{"compound": "initially clean Si(100)-p(2×2) with buckled dimers after adsorption of 5.1 HCl molecules per nm²", "system": "1.18 nm² cell", "method": "r²SCAN+rVV10", "remark": "a rebuilt layer, which a real surface needn't reach", "mean Bader charge before the modification (surface Si bonded to 1 H of the added atoms) [e]": -0.20, "mean Bader charge after the modification (surface Si bonded to 1 H of the added atoms) [e]": 0.75, "mean length of the intact back bonds to Si before the modification (surface Si bonded to 1 H of the added atoms) [Å]": 2.354, "mean length of the intact back bonds to Si after the modification (surface Si bonded to 1 H of the added atoms) [Å]": 2.363}
{"compound": "4H-SiC(000-1), with one H on each top C atom, after replacing 12.2 H per nm² by Br", "system": "0.98 nm² cell", "method": "r²SCAN+rVV10", "remark": "a rebuilt layer, which a real surface needn't reach; on the hexagonally stacked one of this polytype's two terraces", "mean Bader charge before the modification (surface Si bonded to 1 Br of the added atoms) [e]": 2.91, "mean Bader charge after the modification (surface Si bonded to 1 Br of the added atoms) [e]": 2.85, "mean length of the intact back bonds to C before the modification (surface Si bonded to 1 Br of the added atoms) [Å]": 1.873, "mean length of the intact back bonds to C after the modification (surface Si bonded to 1 Br of the added atoms) [Å]": 1.886}